SnZnS2 [#74] was studied in optB88-vdW, where its ΔH_f equals -0.48 eV per atom.
rutile WO2 [P42/mnm] was studied in DFT (LDA) (remark: doubtful: it includes the strain energy of another functional's geometry), where its ΔH_f equals -2.26 eV per atom. Experimentally, WO2 (monoclinic, P21/c) has a formation enthalpy of -589.5 kJ/mol (298 K).